Compound	Space group	Theory	Result	experiment
Cs2Ni3F8	#12	r²SCAN+U	D_calc 4.43 g/cm³; formation energy ΔEcp relative to the most competing phases 50 meV atom⁻¹	-
cadmium thiogallate (CdGa2S4)	-	r²SCAN	D_calc 3.95 g/cm³; formation energy ΔEcp relative to the most competing phases -30 meV atom⁻¹; cohesion energy 3.50 eV/atom	density 4.032 g/cm³ (tetragonal chalcopyrite type, calculated from lattice parameters)